Calculated properties

When ZnCdGaAl3O8 (R3m) (-0.75% biaxial strain in the (0001) plane) is calculated with LDA, the mh* (harmonic average over directions) is 0.961 m_0.
When the hafnium zirconium titanium nitride Hf2Zr3Ti3N8 (#10) is calculated with PBEsol, the mean atomic volume is 11 Å³/atom.